{"compound": "Y3InN4", "space_group": "Cmmm, #65", "method": "MACE-MPA-0+D3(BJ) (machine-learned potential)", "E − E(C2/m order, 42% unlike pairs) [meV atom⁻¹]": 0.619}
{"compound": "ordered Sc0.75In0.25N", "space_group": "Cmmm, #65", "method": "PBE", "E − E(C2/m order, 42% unlike pairs) [meV atom⁻¹]": 2.821}
{"compound": "ordered Mg0.75Zn0.25O", "space_group": "C2/c, #15", "method": "PBE", "E − E(C2/m order, 42% unlike pairs) [meV atom⁻¹]": 0.000}